Computed values

triclinic Rb2In2(Te4O10)(TeO3)2 (P-1) | DFT-r2SCAN | bulk modulus: 34 GPa
orthorhombic La3CuO (Pnma) | DFT-r2SCAN | bulk modulus: 64 GPa